Calculations on gaseous MgCp(NEt2) (name: (cyclopentadienyl)(diethylamido)magnesium) with B2GP-PLYP-D3(BJ)//ωB97X-D3(BJ) (remark: not checked against measurements; the ion is at best metastable) yield an adiabatic electron affinity of -0.13 eV and an E(neutral) − E(anion) at the anion's equilibrium geometry of 0.72 eV.
Calculations on the ligand transfer F* + Al(CH3)3 → CH3* + AlF(CH3)2, which hands CH3 to a top Al atom (originally bonded to 3 O and 3 F; already with 1 CH3 in place of as many F) on fluorinated α-Al2O3(0001), with 15.3 F per nm² (1.37 nm² cell) with rev-vdW-DF2//r2SCAN+rVV10 (remark: r2SCAN+rVV10 missed its lab check on barriers; a surface atom is also pulled from its site; other bonds change too; the product has a lower form) yield an overall barrier including desorption (largest rise from any state to a later one) of 2.69 eV.
Calculations on Si-H bond oxidation by H2O2 together with HCl in water, with the Si(SiH3)(OH)2-H cluster representing silicon (stepwise oxidation mechanism, with 3 additional explicit waters, etchant as a preformed complex at 1 M) with B3LYP-D4/C-PCM (remark: this method missed its lab check) yield a Gibbs free energy at 25 °C of the upper point relative to the lower point (points taken from the ωB97M-V barrier) of 92.9 kJ/mol.
With RPBE on rescaled PBEsol geometries, we obtain for a free-standing 1.84 nm thick (11-20) film of Co (P63/mmc) (15 atomic layers, 300 K, current along [0001]) (remark: not checked against measurements; a lower magnetic state may have been missed) a conductance per unit width in the ballistic limit (Fermi energy shifted by -0.2 eV) of 24.6 G₀/nm, a conductance per unit width in the ballistic limit (Fermi energy shifted by -0.1 eV) of 24.8 G₀/nm, a conductance per unit width in the ballistic limit (Fermi energy shifted by +0.1 eV) of 27.2 G₀/nm and a conductance per unit width in the ballistic limit (Fermi energy shifted by +0.2 eV) of 28.1 G₀/nm.
With harmonic transition-state theory on optB88-vdW//rev-vdW-DF2, we obtain for the reaction SiH3N(CH3)2* → N(CH3)2* + SiH3* on Co/Si-terminated CoSi(100) precovered with 3.2 Me-amd per nm² (1.56 nm² cell, Me-amd: N,N'-dimethylacetamidinate) (remark: the same calculation in rev-vdW-DF2 missed its lab check on clean surfaces' barriers; the layer has a lower arrangement that the search missed; only an estimate, as no saddle converged; may be too fast, as any rise to the separated fragments isn't counted) a log10 of the reactive uptake coefficient at 300 °C, excluding site blocking by the layer of -16.0.
With PBEsol on HSE06 geometries, we obtain for the Ga-vacancy pair (Ga_Zr–Vac_O) in m-zirconium dioxide (charge +2, spin 1/2, on the O site with 3 Zr at a mean 2.09 Å, about C1 symmetry, nucleus: O with 1 Ga at 1.92 Å and 2 Zr at 2.07 to 2.20 Å, 2.57 Å from the atom with the most spin) a ¹⁷O Fermi contact term of -12.6 MHz, a ¹⁷O dipolar hyperfine coupling T (A∥ = a_iso + 2T) of -19.2 MHz, an eQV_zz/h at the ¹⁷O nucleus of -3.21 MHz and a Voronoi spin population of the atom of 0.122 electrons.
Calculations on Ru segregated at the Σ7 (321)[-111] symmetric tilt grain boundary in fcc Cu (replacing the least crowded copper atom, one solute atom for every 0.96 nm²) with DFT (r2SCAN) (remark: this method missed its lab check) yield a ΔE_seg (bulk Cu substitutional reference, negative = exothermic segregation) of -0.15 eV.
With DFT (LDA), we obtain for perovskite-type BaTiO3 co-doped on the Ti sublattice with 1 Zn and 2 Nb per 8 formula units (stress-free monoclinic Cm phase, most stable ordering found, pseudocubic frame with a ≤ b ≤ c) (remark: the same calculation in PBEsol on the r2SCAN+rVV10 structure missed its lab check) an a-axis high-frequency permittivity ε∞ of 5.84, an ε^∞_bb of 5.84 and an optical-frequency dielectric constant for E ∥ c of 5.83.